First-principles data

Within r2SCAN meta-GGA, a dilute P solute in CaIr3Si7 (R-3c) (remark: it replaces Si; with a chemical potential of -0.13 eV for the replaced atom) is found to have a heat of solution ΔH_sol from the pure element of -0.15 eV.
Within r2SCAN meta-GGA, a dilute Ta solute in Sr2CoScAsO3 (P4/nmm) (remark: it replaces Sc; with a chemical potential of -4.69 eV for the replaced atom) is found to have a heat of solution ΔH_sol from the pure element of -2.60 eV.
A dilute Ti solute in CaLaCo4B4 (P4/mmm) was studied in r2SCAN meta-GGA (remark: it replaces Ca; with a chemical potential of -0.37 eV for the replaced atom), where its heat of solution ΔH_sol from the pure element equals 0.82 eV.
A dilute Co solute in titanium silicocarbide (P63/mmc) was studied in r2SCAN meta-GGA (remark: it replaces Si; with a chemical potential of -0.65 eV for the replaced atom), where its heat of solution ΔH_sol from the pure element equals 0.73 eV.
A dilute Mn solute in WFe2 (P63/mmc) was studied in r2SCAN meta-GGA (remark: it replaces W; with a chemical potential of 0.0 eV for the replaced atom), where its heat of solution ΔH_sol from the pure element equals -0.16 eV.
Within r2SCAN meta-GGA, a dilute S solute in FePd2Se2 (Ibam) (remark: it replaces Se; with a chemical potential of -0.63 eV for the replaced atom) is found to have a heat of solution ΔH_sol from the pure element of -0.68 eV.
Within r2SCAN meta-GGA, a dilute Ga solute in Ir2Si (Pnma) (remark: it replaces Si; with a chemical potential of -1.7 eV for the replaced atom) is found to have a heat of solution ΔH_sol from the pure element of -0.95 eV.
A dilute Zr dopant on a Ta site in tantalum mononitride (P-62m) was studied in r2SCAN meta-GGA (remark: with a chemical potential of -1.69 eV for the replaced atom), where its heat of solution ΔH_sol from the pure element equals -3.06 eV.